tetragonal CaMnSn (P4/nmm) was studied in r²SCAN shifted to the HSE06 gap, where its refractive index at 589 nm (across c) equals 4.30 and its refractive index at 589 nm (along c) equals 4.20.

monoclinic Ba(ClO$_{3}$)$_{2}$·H$_{2}$O (C2/c) was studied in r²SCAN shifted to the HSE06 gap, where its refractive index at 589 nm (at 19° from a) equals 1.62, its refractive index at 589 nm (along b) equals 1.64 and its refractive index at 589 nm (at 61° from c) equals 1.72. In experiments on Ba(ClO3)2·H2O (C2/c), the refractive index is 1.577 (monoclinic, anisotropic crystal).